| Formula | Space group | Case | Functional | Valence band maximum below the vacuum level [eV] |
|---|---|---|---|---|
| monoclinic CaTiF₆ | C2/m, monoclinic | (100) surface, t_film = 12.3 Å | DFT (r2SCAN) | 9.69 |
| monoclinic AsS₂ | C2, monoclinic | nanosheet, 1-layer slab | HSE06+D3 | 6.32 |